{"formula": "Mg2RhAu", "sg": "Fm-3m", "case": "(110) surface plane, 8.9 Å slab", "xc": "MS1", "remark": "doubtful: it includes the strain energy of another functional's geometry", "E_surf [J/m^2]": 1.29}
{"formula": "Cs2HfCl4Br2", "sg": "C2/m", "case": "(100) surface plane, 12.7 Å slab", "xc": "r2SCAN", "E_surf [J/m^2]": 0.12}
{"formula": "K2HSBr", "sg": "P2_1/m", "case": "(010) surface plane, 7.2 Å slab", "xc": "r²SCAN+D4", "E_surf [J/m^2]": 0.28}
{"formula": "TiNbMo4Ru2", "sg": "R-3m", "case": "(11-20) surface, 4.4 Å film", "xc": "r²SCAN+D3(BJ)-ATM", "remark": "doubtful: it includes the strain energy of another functional's geometry", "E_surf [J/m^2]": 2.68}
{"formula": "SrPd2GaSn", "sg": "P4/nmm", "case": "(100) surface, 6.9 Å film", "xc": "r2SCAN", "E_surf [J/m^2]": 0.91}
{"formula": "Sc2Ti2Sn2N", "sg": "I4/mmm", "case": "(001) surface plane, 14.7 Å slab", "xc": "r2SCAN", "E_surf [J/m^2]": 0.73}
{"formula": "Au2Ag7Ga2", "sg": "C2/m", "case": "(110) surface plane, 9.3 Å slab", "xc": "r2SCAN", "remark": "doubtful: it includes the strain energy of another functional's geometry", "E_surf [J/m^2]": 0.86}
{"formula": "Cs2RuO2Cl4", "sg": "I4/mmm", "case": "(100) surface, 14.5 Å film", "xc": "r2SCAN", "E_surf [J/m^2]": 0.10}
{"formula": "VWGeSi3", "sg": "P4mm", "case": "(110) surface plane, 11.3 Å slab", "xc": "HSE06", "remark": "doubtful: it includes the strain energy of another functional's geometry", "E_surf [J/m^2]": 2.36}
{"formula": "lanthanum platinum borocarbide (LaPt2B2C)", "sg": "I4/mmm", "case": "(100) surface plane, 7.7 Å slab", "xc": "PET-MAD-S 1.6 (machine-learned potential)", "E_surf [J/m^2]": 1.79}
{"formula": "ordered Mg0.4Cd0.6Te", "sg": "I-4m2", "case": "(100) surface plane, 9.2 Å slab", "xc": "MACE-MPA-0 (machine-learned potential)", "E_surf [J/m^2]": 0.22}
{"formula": "TiMnO4", "sg": "I-4m2", "case": "(100) surface plane, 7.4 Å slab", "xc": "SevenNet-l3i5 (machine-learned potential)", "E_surf [J/m^2]": 0.61}